First-principles data

We ran DFT (LDA) on Zn₅S₄Te in P3m1 (ε = -3% along [11̄00], all other strain components zero) and found that its theoretical band gap is 0.00 eV.
When La2ScGe2 in Immm is calculated with DFT-HSE06, the theoretical band gap is 0.00 eV.
When PdF₄ in Fdd2 (biaxial ε∥ = +2.4%, (001) plane) is calculated with HISS, the theoretical band gap is 3.93 eV.
When MgHg₄S₄Se in R3m is calculated with TPSSh, the theoretical band gap is 0.59 eV.
When TlBi in P4/mmm is calculated with PBEsol+D3, the theoretical band gap is 0.00 eV.
When AlBN₂ in Cm is calculated with r2SCAN+rVV10, the theoretical band gap is 3.52 eV.
We ran HSEsol on Nb₃AlC in Pm3̄m and found that its theoretical band gap is 0.00 eV.
Measurements on SnO2 (P42/mnm) find a band gap of 3.6 eV (n-type). When rutile SnO₂ (uniaxial [100] strain of +1.2%) is calculated with DFT-HSE06, the theoretical band gap is 2.84 eV.